Cs2NaNbOF5 (space group I4mm) by OFR2 (remark: doubtful: the average over energy may be far from the value at the Fermi level itself, and can even change the other way) -> density of states within about 0.4 eV of the Fermi level 0.282 states/eV per atom
ordered YSc1.5In0.5N3 (space group No. 10), As_N center (next to 4 Sc and 2 Y), 1 out of 12 by DFT (LDA) (remark: doubtful: it includes the strain energy of another functional's geometry) -> substitution energy 4.01 eV
TiCuGeSi (space group No. 129), (100) slab, film 3.6 angstroms in thickness by DFT-PBEsol -> surface energy 1.64 J/m2
Ga3Se2S (space group P3m1), Bi substituting for S (site 2 of 2), 1 in 6 by DFT (LDA) (remark: doubtful: it includes the strain energy of another functional's geometry) -> substitution energy 2.60 eV
RbMnO2 (space group No. 2), S_O center (site 4 of 6), 1 out of 12 by DFT (r2SCAN) (remark: not the ground state) -> net spin moment of the cell 24 μB, largest spin moment on one atom 3.381 μB
L12 AuCu3 (space group Pm-3m), Ca substituting for Au, 1 in 8 by r2SCAN+D3(BJ)+SOC -> density of states within about 0.4 eV of the Fermi level 0.290 states/eV per atom
BaB2VO6 (space group No. 148), Al_B center, 1 out of 8 by hybrid DFT (HSE06) (remark: doubtful) -> calculated widest gap near the Fermi level 2.454 eV
MgCdZnO3 (space group No. 12), Zn_Cd (q = 0) center, 36-atom supercell, referenced to the pure elements by PET-OMat-S (machine-learned potential) -> formation energy -0.61 eV
La (lanthanum metal), (0001) thin film, roughly 15 Å in thickness, outermost La sites occupied by Ca by DFT (r2SCAN) -> density of states within about 0.2 eV of the Fermi level 2.140 states/eV per atom
BaCd2 (space group No. 74), La_Ba center, 1 out of 8 by vdW-DF-cx (remark: doubtful: it includes the strain energy of another functional's geometry) -> substitution energy 0.15 eV
ordered In0.2Al0.8As0.2Sb0.8 (space group No. 160), Al_As (q = 0) center, 70-atom supercell, referenced to the pure elements by SCAN+rVV10 (remark: doubtful: it includes the strain energy of another functional's geometry) -> formation energy 2.43 eV
ordered In0.25Ga0.5Al0.25P (space group No. 156), (11-20) slab, film 7.8 angstroms in thickness by DFT (r2SCAN) -> ionization potential 5.80 eV
Ag7Cu3 (space group No. 123) by MACE-MPA-0 (machine-learned potential) -> lowest optical phonon at the zone centre (negative if imaginary) 36.27 cm⁻¹
L12 FePd3 (space group Pm-3m), Mo substituting for Fe, 1 in 8 by PET-OMat-S (machine-learned potential) -> substitution energy 0.28 eV
Cu4As4ClF19 (space group P1) by r2SCANh (remark: not the ground state; doubtful) -> calculated widest gap near the Fermi level 3.013 eV
Ca3Al2Si2 (space group C2/m) by DFT-PBEsol -> density of states within about 0.4 eV of the Fermi level 0.352 states/eV per atom
CrTi3TaC5 (space group No. 160), W_Cr center, 1 out of 4 by DFT-PBEsol (remark: doubtful) -> density of states within about 0.4 eV of the Fermi level 0.359 states/eV per atom, net spin moment of the cell 4.265 μB, largest spin moment on one atom 1.332 μB
Mg3CrN4 (space group No. 12) by TPSS -> calculated band gap 1.22 eV
MnPt2Cu6 (space group No. 12), (100) slab, film 15.8 angstroms in thickness by DFT (LDA) (remark: not the ground state) -> work function 4.52 eV
TlGaF6 (space group No. 148), Al_Ga center, 1 out of 4 by r2SCAN+D3(BJ) -> substitution energy -3.74 eV
GeSi5 (space group P2), C substituting for Ge, 1 in 8 by hybrid DFT (HSE06) -> calculated widest gap near the Fermi level 1.033 eV, calculated gap between filled and empty levels 1.033 eV
Mn3Pd7 (space group C2/m), (100) surface, 13.6 Å film by MACE-MPA-0 (machine-learned potential) (remark: not the ground state) -> surface energy 1.48 J/m2
Al3As2Sb (space group P63mc), (10-10) surface, 3.6 Å film by DFT (LDA) (remark: doubtful: it includes the strain energy of another functional's geometry) -> surface energy 0.62 J/m2
ordered Mg0.5Hg0.5Se (space group No. 122), Hg_Mg (q = 0) center, 32-atom supercell, referenced to the pure elements by MS0 (remark: doubtful: it includes the strain energy of another functional's geometry) -> formation energy 2.36 eV